Calculated properties

formula; case; functional; remark; result
exchange reaction HfH3(CH3O)(g) + BH3(g) → HfH4(g) + BH2OCH3(g); -; ωB97M-V//ωB97X-D3(BJ); not checked against measurements; "reaction enthalpy at 298 K 66.8 kJ/mol; Gibbs energy of reaction at 100 °C and 1 bar 69.6 kJ/mol; Gibbs energy of reaction at 200 °C and 1 bar 70.0 kJ/mol; Gibbs energy of reaction at 300 °C and 1 bar 70.4 kJ/mol; Gibbs energy of reaction at 400 °C and 1 bar 70.7 kJ/mol"
gas-phase reaction TaH(CH3)2Cl2 + H2 → TaH2(CH3)Cl2 + CH4; -; ωB97M-V//ωB97X-D3(BJ); this method missed its lab check on transition metals' reaction enthalpies; "reaction enthalpy at 298 K -9.3 kJ/mol; Gibbs energy of reaction at 100 °C and 1 bar -16.0 kJ/mol; Gibbs energy of reaction at 200 °C and 1 bar -17.3 kJ/mol; Gibbs energy of reaction at 300 °C and 1 bar -18.2 kJ/mol; Gibbs energy of reaction at 400 °C and 1 bar -18.8 kJ/mol"
gas-phase abstraction Si(CH3)3(N(CH3)2) + F → Si(CH3)3(N(CH2)(CH3)) + HF; -; r2SCAN-D4//ωB97X-D3(BJ); -; reaction enthalpy at 298 K -194.7 kJ/mol
gas-phase protolysis TaH3Cp2 + HBr → TaH3CpBr + CpH; -; r2SCAN-D4//ωB97X-D3(BJ); the same calculation in ωB97M-V missed its lab check on transition metals' reaction enthalpies; reaction enthalpy at 298 K 59.8 kJ/mol
gas-phase ligand exchange Rh(EtCp)(chd) + Al(CH3)3 → Rh(CH3)(chd) + Al(EtCp)(CH3)2; chd: 1,3-cyclohexadiene; PBE0-D3(BJ)//ωB97X-D3(BJ); not checked against measurements; reaction enthalpy at 298 K 182.2 kJ/mol
exchange reaction Ta(CH3)2I3(g) + Al(CH3)3(g) → Ta(CH3)3I2(g) + Al(CH3)2I(g); -; ωB97M-V//ωB97X-D3(BJ); not checked against measurements; "reaction enthalpy at 298 K -23.7 kJ/mol; Gibbs energy of reaction at 100 °C and 1 bar -26.4 kJ/mol; Gibbs energy of reaction at 200 °C and 1 bar -27.4 kJ/mol; Gibbs energy of reaction at 300 °C and 1 bar -28.4 kJ/mol; Gibbs energy of reaction at 400 °C and 1 bar -29.5 kJ/mol"
exchange reaction Ti(CH3)2F2(g) + Al(CH3)3(g) → Ti(CH3)3F(g) + Al(CH3)2F(g); -; r2SCAN-D4//ωB97X-D3(BJ); not checked against measurements; reaction enthalpy at 298 K 24.6 kJ/mol
gas-phase reaction TiH2Cl2 + H2 → TiH3Cl + HCl; -; CCSD(T)//ωB97X-D3(BJ); the same calculation in ωB97M-V missed its lab check on transition metals' reaction enthalpies; reaction enthalpy at 298 K 203.2 kJ/mol
gas-phase oxidative addition MoHCp(CO)2 + CH4 → MoH2(CH3)Cp(CO)2; -; r2SCAN-D4//ωB97X-D3(BJ); "the same calculation in ωB97M-V missed its lab check on transition metals' reaction enthalpies; the path may end in a higher isomer of the product"; reaction enthalpy at 298 K -17.5 kJ/mol
the gas-phase protolysis Cu(P(CH3)3)Cp + HCOOH → Cu(P(CH3)3)(HCOO) + CpH; -; PBE0-D3(BJ)//ωB97X-D3(BJ); the same calculation in ωB97M-V missed its lab check on transition metals' reaction enthalpies; reaction enthalpy at 298 K 7.8 kJ/mol
the gas-phase protolysis Cu(hfac)(cod) + CH3OH → Cu(CH3O)(cod) + Hhfac; Hhfac: hexafluoroacetylacetone (enol), cod: 1,5-cyclooctadiene, hfac: hexafluoroacetylacetonate; PBE0-D3(BJ)//ωB97X-D3(BJ); the same calculation in ωB97M-V missed its lab check on transition metals' reaction enthalpies; reaction enthalpy at 298 K 144.4 kJ/mol